Simulation summary

| formula | space group | system | functional | remark | ⁶⁹Ga isotropic hyperfine coupling [MHz] | anisotropic part (A∥ − a_iso)/2 of the ⁶⁹Ga hyperfine interaction [MHz] |
|---|---|---|---|---|---|---|
| wurtzite GaN | P63mc | F on N's site next to Mg on Ga's site, charge 0, spin 1/2, about C1 symmetry, nucleus: Ga with 4 N at 1.94 to 1.95 Å, 3.15 Å from the atom with the most spin | HSE06 | this charge is never the stable one; the isotropic part lacks core polarization | 69.9 | 3.17 |